[DFT-PBEsol] Zn₃CdAs₄P₄ (P1): electron effective mass = 0.22 m₀
[TASK] BeGaAlSe₄ (I-4): orientationally averaged effective hole mass (harmonic average) = 0.520 m₀
[DFT-r2SCAN] YCs2BiSeS3 (Pm): mass per unit volume = 4.974 g cm⁻³, average nearest-neighbor distance = 2.977 angstrom, cell parameter a = 7.267 angstrom, length of lattice vector b = 4.174 angstrom, c-axis lattice parameter = 8.478 angstrom, angle between the a and c axes of the conventional cell = 106.4 degrees
[HSE06+D3(BJ)] ZrSe₂ (Cmc2₁): average volume per atom = 24.1 Å3/atom